Simulation summary

| compound | system | theory | remark | result |
|---|---|---|---|---|
| the reaction iPr-amd* + N2H4* → HiPr-amd* + NH2NH* on Cu(111) | HiPr-amd: N,N'-diisopropylacetamidine, iPr-amd: N,N'-diisopropylacetamidinate | harmonic transition-state theory on RPBE//rev-vdW-DF2 | - | log10 of the forward rate constant in s⁻¹ (200 °C, per site at unit coverages) 2.5; log10 of the forward rate constant in s⁻¹ (300 °C, per site at unit coverages) 4.0; log10 of the forward rate constant in s⁻¹ (400 °C, per site at unit coverages) 5.0; log10 of the backward rate constant in s⁻¹ (300 °C, per site at unit coverages) 4.0 |
| decomposition of surface-bound CH₂CCCCH to surface-bound CHCCCCH and hydrogen adatom on Mo(110) | - | harmonic transition-state theory on optB88-vdW//rev-vdW-DF2 | the same calculation in rev-vdW-DF2 missed its lab check on barriers | log10 of the forward rate constant in s⁻¹ (200 °C) 7.0; log10 of the forward rate constant in s⁻¹ (300 °C) 8.0; log10 of the forward rate constant in s⁻¹ (400 °C) 8.7; log10 of the backward rate constant in s⁻¹ (300 °C, per site at unit coverages) 4.1 |
| reaction Al(CH3CH(CH2)CH3)2(Cp)* → Al(CH3CH(CH2)CH3)(Cp)* + CH3CH(CH2)CH3* on Al-terminated RuAl(100) | - | harmonic transition-state theory on RPBE//rev-vdW-DF2 | the reactant is unbound in this method, so this means little | log10 of the forward rate constant in s⁻¹ (200 °C) 5.5; log10 of the forward rate constant in s⁻¹ (300 °C) 6.7; log10 of the forward rate constant in s⁻¹ (400 °C) 7.6 |
| reaction W((CH3)3CN)2(N(CH3)2)2* → W((CH3)3CN)2(N(CH3)2)* + N(CH3)2* on Si-terminated tetragonal WSi2(112) | - | harmonic transition-state theory on r²SCAN+rVV10//rev-vdW-DF2 | the same calculation in rev-vdW-DF2 missed its lab check on barriers | log10 of the forward rate constant in s⁻¹ (200 °C) 5.8; log10 of the forward rate constant in s⁻¹ (300 °C) 7.2; log10 of the forward rate constant in s⁻¹ (400 °C) 8.1; log10 of the backward rate constant in s⁻¹ (300 °C, per site at unit coverages) -8.4; log10 of the reaction probability per collision from the gas (300 °C) 0.0 |
| CH₃CH* → CH₃C* + H* on the Si-terminated Mo₅Si₃(110) surface | - | harmonic transition-state theory on RPBE//rev-vdW-DF2 | - | log10 of the forward rate constant in s⁻¹ (200 °C) 7.6; log10 of the forward rate constant in s⁻¹ (300 °C) 8.5; log10 of the forward rate constant in s⁻¹ (400 °C) 9.2; log10 of the backward rate constant in s⁻¹ (300 °C, per site at unit coverages) 6.3 |
| CH₃CH₂CH₂CH₃* → CH₃CH₂CH₂CH₂* + H* on Ru/Si-terminated RuSi(110) with the CsCl structure | - | harmonic transition-state theory on RPBE//rev-vdW-DF2 | the reactant is unbound in this method, so this means little | log10 of the forward rate constant in s⁻¹ (200 °C) -0.6; log10 of the forward rate constant in s⁻¹ (300 °C) 1.6; log10 of the forward rate constant in s⁻¹ (400 °C) 3.2 |
| reaction Ru(EtCp)(dmpd)* → Ru(EtCp)* + dmpd* on Ru(0001) precovered with 1.3 dmpd per nm² | 1.59 nm² cell, dmpd: 2,4-dimethylpentadienyl | harmonic transition-state theory on optB88-vdW//rev-vdW-DF2 | the same calculation in rev-vdW-DF2 missed its lab check on clean surfaces' barriers; only an estimate, as no saddle converged; may be too fast, as any rise to the separated fragments isn't counted | log10 of the forward rate constant in s⁻¹ (200 °C) 0.6; log10 of the forward rate constant in s⁻¹ (300 °C) 2.5; log10 of the forward rate constant in s⁻¹ (400 °C) 3.8 |
| Br atom transfer from adsorbed SiBr₃N(CH₃)₂ to the Si-terminated (112) surface of tetragonal MoSi₂, leaving SiBr₂N(CH₃)₂* | - | harmonic transition-state theory on rev-vdW-DF2 | this method missed its lab check on barriers | log10 of the forward rate constant in s⁻¹ (200 °C) 6.8; log10 of the forward rate constant in s⁻¹ (300 °C) 7.9; log10 of the forward rate constant in s⁻¹ (400 °C) 8.6; log10 of the backward rate constant in s⁻¹ (300 °C, per site at unit coverages) -5.9; log10 of the reaction probability per collision from the gas (300 °C) -2.6 |
| reaction Sc(cyclo[C(CH2)CHCHCHCH])(MeCp)* → Sc(MeCp)* + cyclo[C(CH2)CHCHCHCH]* on Al/Sc-terminated Al3Sc(111) | - | harmonic transition-state theory on optB88-vdW//rev-vdW-DF2 | the same calculation in rev-vdW-DF2 missed its lab check on barriers; DFT didn't follow the whole path | log10 of the forward rate constant in s⁻¹ (200 °C) 5.4; log10 of the forward rate constant in s⁻¹ (300 °C) 6.7; log10 of the forward rate constant in s⁻¹ (400 °C) 7.6; log10 of the backward rate constant in s⁻¹ (300 °C, per site at unit coverages) 5.8 |
| the reaction (Cp)* → CHCHCHCHCH* on Rh(111) precovered with 9.9 O per nm² | 1.01 nm² cell | harmonic transition-state theory on r²SCAN+rVV10//rev-vdW-DF2 | the same calculation in rev-vdW-DF2 missed its lab check on clean surfaces' barriers; the layer rearranges into a higher form than its reference, and a lower one may exist; the search may have missed a lower arrangement of the layer; the slab's lower magnetic state isn't used | log10 of the forward rate constant in s⁻¹ (200 °C) -6.4; log10 of the forward rate constant in s⁻¹ (300 °C) -3.0; log10 of the forward rate constant in s⁻¹ (400 °C) -0.6; log10 of the backward rate constant in s⁻¹ (300 °C) 9.8 |
| the reaction (CH3)3CNH2* → (CH3)3CNH* + H* on N-terminated ε-TaN(10-11) | - | harmonic transition-state theory on RPBE//rev-vdW-DF2 | - | log10 of the forward rate constant in s⁻¹ (200 °C) 5.5; log10 of the forward rate constant in s⁻¹ (300 °C) 6.8; log10 of the forward rate constant in s⁻¹ (400 °C) 7.8; log10 of the backward rate constant in s⁻¹ (300 °C, per site at unit coverages) -0.6; log10 of the reaction probability per collision from the gas (300 °C) -2.0 |
| Al(N(CH₃)₂)3Cl(ad) → Al(N(CH₃)₂)3(ad) + Cl(ad) on Al₃Ta(110) (Al-terminated) | - | harmonic transition-state theory on optB88-vdW//rev-vdW-DF2 | the same calculation in rev-vdW-DF2 missed its lab check on barriers | log10 of the forward rate constant in s⁻¹ (200 °C) 6.2; log10 of the forward rate constant in s⁻¹ (300 °C) 7.6; log10 of the forward rate constant in s⁻¹ (400 °C) 8.5; log10 of the backward rate constant in s⁻¹ (300 °C, per site at unit coverages) 4.2 |
| the reaction WO(N(CH3)2)* → W(N(CH3)2)* + O* on W(110) | - | harmonic transition-state theory on r²SCAN+rVV10//rev-vdW-DF2 | the same calculation in rev-vdW-DF2 missed its lab check on barriers | log10 of the forward rate constant in s⁻¹ (200 °C) 0.5; log10 of the forward rate constant in s⁻¹ (300 °C) 2.7; log10 of the forward rate constant in s⁻¹ (400 °C) 4.3; log10 of the backward rate constant in s⁻¹ (300 °C, per site at unit coverages) 5.4 |
| TaCl₅* → TaCl₄* + Cl* on the Si-terminated TaSi₂(101̄2) surface | - | harmonic transition-state theory on r²SCAN+rVV10//rev-vdW-DF2 | the same calculation in rev-vdW-DF2 missed its lab check on barriers | log10 of the forward rate constant in s⁻¹ (200 °C) 10.3; log10 of the forward rate constant in s⁻¹ (300 °C) 10.8; log10 of the forward rate constant in s⁻¹ (400 °C) 11.1; log10 of the backward rate constant in s⁻¹ (300 °C, per site at unit coverages) 5.6; log10 of the reaction probability per collision from the gas (300 °C) 0.0 |
| MoO(OH)Br₂* → MoO₂Br₂* + H* on the Si-terminated Mo₃Si(110) surface | - | harmonic transition-state theory on r²SCAN+rVV10//rev-vdW-DF2 | the same calculation in rev-vdW-DF2 missed its lab check on barriers | log10 of the forward rate constant in s⁻¹ (200 °C) 1.2; log10 of the forward rate constant in s⁻¹ (300 °C) 3.3; log10 of the forward rate constant in s⁻¹ (400 °C) 4.8; log10 of the backward rate constant in s⁻¹ (300 °C, per site at unit coverages) 2.6 |
| reaction of adsorbed H₂ with adsorbed F to give adsorbed HF and adsorbed H on Si-terminated IrSi(011) (lattice constants b < a < c) | - | harmonic transition-state theory on r²SCAN+rVV10//rev-vdW-DF2 | the same calculation in rev-vdW-DF2 missed its lab check on barriers | log10 of the forward rate constant in s⁻¹ (200 °C, per site at unit coverages) -5.2; log10 of the forward rate constant in s⁻¹ (300 °C, per site at unit coverages) -2.6; log10 of the forward rate constant in s⁻¹ (400 °C, per site at unit coverages) -0.9; log10 of the backward rate constant in s⁻¹ (300 °C, per site at unit coverages) 7.8 |
| cyclo[CH₂CH₂CH₂CHCH]* → cyclo[CH₂CH₂CHCHCH]* + H* on Si-terminated PtSi(011) (b < a < c) | - | harmonic transition-state theory on optB88-vdW//rev-vdW-DF2 | the same calculation in rev-vdW-DF2 missed its lab check on barriers; no saddle, as the path falls straight to the products | log10 of the forward rate constant in s⁻¹ (200 °C) 2.0; log10 of the forward rate constant in s⁻¹ (300 °C) 3.9; log10 of the forward rate constant in s⁻¹ (400 °C) 5.3; log10 of the backward rate constant in s⁻¹ (300 °C, per site at unit coverages) 3.4; log10 of the reaction probability per collision from the gas (300 °C) 0.0 |
| reaction cyclo[C(CH3)CH2CH2CHCH]* → MeCpH* + H* on Pt(111) | MeCpH: 1-methylcyclopentadiene | harmonic transition-state theory on optB88-vdW//rev-vdW-DF2 | the same calculation in rev-vdW-DF2 missed its lab check on barriers | log10 of the forward rate constant in s⁻¹ (200 °C) 5.8; log10 of the forward rate constant in s⁻¹ (300 °C) 7.0; log10 of the forward rate constant in s⁻¹ (400 °C) 7.9; log10 of the backward rate constant in s⁻¹ (300 °C, per site at unit coverages) 4.7 |
| C₂H₂* → CHC* + H* on the Si-terminated C54-TiSi₂(111) surface | - | harmonic transition-state theory on optB88-vdW//rev-vdW-DF2 | the same calculation in rev-vdW-DF2 missed its lab check on barriers | log10 of the forward rate constant in s⁻¹ (200 °C) -4.2; log10 of the forward rate constant in s⁻¹ (300 °C) -1.1; log10 of the forward rate constant in s⁻¹ (400 °C) 1.0; log10 of the backward rate constant in s⁻¹ (300 °C, per site at unit coverages) 3.8; log10 of the reaction probability per collision from the gas (300 °C) 0.0 |
| surface step SiCH₃* + H* → CH₄* + Si* over Si-terminated CoSi₂(111) | - | harmonic transition-state theory on r²SCAN+rVV10//rev-vdW-DF2 | the same calculation in rev-vdW-DF2 missed its lab check on barriers | log10 of the forward rate constant in s⁻¹ (200 °C, per site at unit coverages) -13.6; log10 of the forward rate constant in s⁻¹ (300 °C, per site at unit coverages) -8.9; log10 of the forward rate constant in s⁻¹ (400 °C, per site at unit coverages) -5.6; log10 of the backward rate constant in s⁻¹ (300 °C, per site at unit coverages) -3.7 |
| the reaction CCN* → C2* + N* on Al/Co-terminated CoAl(110) | - | harmonic transition-state theory on optB88-vdW//rev-vdW-DF2 | the same calculation in rev-vdW-DF2 missed its lab check on barriers | log10 of the forward rate constant in s⁻¹ (200 °C) -3.5; log10 of the forward rate constant in s⁻¹ (300 °C) -0.9; log10 of the forward rate constant in s⁻¹ (400 °C) 1.0 |
| reaction Al(CH₃)₂Cl₂* + Cu* → Al(CH₃)Cl₂* + Cu(CH₃)* on Al-terminated θ-CuAl₂(001) | - | harmonic transition-state theory on r²SCAN+rVV10//rev-vdW-DF2 | the same calculation in rev-vdW-DF2 missed its lab check on barriers; the surface itself rearranges | log10 of the forward rate constant in s⁻¹ (200 °C, per site at unit coverages) -0.3; log10 of the forward rate constant in s⁻¹ (300 °C, per site at unit coverages) 2.0; log10 of the forward rate constant in s⁻¹ (400 °C, per site at unit coverages) 3.6; log10 of the backward rate constant in s⁻¹ (300 °C, per site at unit coverages) 2.7 |
| the reaction CH2CHCO* + O* → CHCHCO* + OH* on Co(0001) | - | harmonic transition-state theory on rev-vdW-DF2 | this method missed its lab check on barriers | log10 of the forward rate constant in s⁻¹ (200 °C, per site at unit coverages) 2.6; log10 of the forward rate constant in s⁻¹ (300 °C, per site at unit coverages) 4.5; log10 of the forward rate constant in s⁻¹ (400 °C, per site at unit coverages) 5.8; log10 of the backward rate constant in s⁻¹ (300 °C, per site at unit coverages) 5.5 |
| reaction Ni(tmeda)Cl* → Ni(tmeda)* + Cl* on Al/Ni-terminated NiAl(110) | tmeda: tetramethylethylenediamine | harmonic transition-state theory on r²SCAN+rVV10//rev-vdW-DF2 | the same calculation in rev-vdW-DF2 missed its lab check on barriers; no saddle, as the path falls straight to the products | log10 of the forward rate constant in s⁻¹ (200 °C) 11.0; log10 of the forward rate constant in s⁻¹ (300 °C) 11.3; log10 of the forward rate constant in s⁻¹ (400 °C) 11.5; log10 of the backward rate constant in s⁻¹ (300 °C, per site at unit coverages) 10.9 |